| formula | space group | case | method | remark | result |
|---|---|---|---|---|---|
| ordered Hf<sub>0.5</sub>Zr<sub>0.5</sub>O<sub>2</sub> | P-1 | Fe<sub>Zr</sub> center, an ordered alloy | DFT-HSE06 | this method missed its lab check on levels | zero-phonon line (ZPL) for hole capture at q = -2 3.47 eV; Franck–Condon shift for hole capture at charge -2 0.96 eV; average phonon energy ⟨ħω⟩ for hole trapping at a defect of charge -2 72 meV; lower bound on the HR factor for hole capture at charge -2 13.4; classical activation energy for non-radiative capture of a hole by the defect with charge -2 1.66 eV; vertical emission energy for radiative hole capture by the -2 state 2.52 eV |
| YAG (Y<sub>3</sub>Al<sub>5</sub>O<sub>12</sub>) | Ia-3d | vanadium substituting for Al, on the 16a site with 6 O neighbours at a mean 1.92 Å | r2SCAN with HSE06 band edges | this method missed its lab check on levels | zero-phonon line (ZPL) for hole capture at q = 0 3.19 eV; Franck–Condon shift for hole capture at charge 0 1.03 eV; average phonon energy ⟨ħω⟩ for hole trapping at a defect of charge 0 79 meV; lower bound on the HR factor for hole capture at charge 0 13.1; classical activation energy for non-radiative capture of a hole by the defect with charge 0 1.13 eV; full width at half maximum of the emission band at 300 K for hole capture at charge 0 0.70 eV |
| zircon-type HfSiO<sub>4</sub> | - | K<sub>Hf</sub> center | DD-RSH-CAM | - | zero-phonon energy for electron capture at a centre of charge -2 6.17 eV; d<sub>FC</sub> (electron capture, initial charge state -2) 1.60 eV; average vibrational quantum for electron capture by a centre of charge -2 84 meV; lower-bound estimate of the Huang–Rhys parameter S for electron trapping in charge state -2 19.0; classical barrier height E<sub>b</sub> for radiationless electron capture at defect charge -2 3.28 eV; luminescence band maximum for radiative capture of an electron by the defect with charge -2 4.58 eV |
| rhombohedral BaTiO3 | R3m | Br on O's site | DFT-HSE06 | this method missed its lab check on levels | zero-phonon line (ZPL) for hole capture at q = 0 3.96 eV; Franck–Condon shift for hole capture at charge 0 1.11 eV; average phonon energy ⟨ħω⟩ for hole trapping at a defect of charge 0 73 meV; lower bound on the HR factor for hole capture at charge 0 15.2; classical activation energy for non-radiative capture of a hole by the defect with charge 0 1.85 eV; vertical emission energy for radiative hole capture by the 0 state 2.86 eV |